r2SCAN+D3(BJ)-ATM run on K2MoO3S (C2/m), neutral Mo interstitial, 28-atom cell, from the pure elements finished: formation energy = 4.10 eV
LDA run on mercury(II) bromide (HgBr₂) (P-3m1, #164), atomically thin sheet, 1 layer finished: calculated band gap = 2.04 eV; vs experimental value: bulk HgBr2 (Cmc21): band gap = 3.6 eV
HSE06 run on Y₆ZnSe₅ (C2/m, #12), neutral Y vacancy (VY) (site 1 of 2), 36-atom cell finished: density of states within about 0.4 eV of the Fermi level = 0.297 states/eV per atom
rigid-ion Morse (force field) run on MgSc2SnO6 (P-3m1), (10-10) surface, 11.6 Å film finished: surface energy = 0.77 J/m2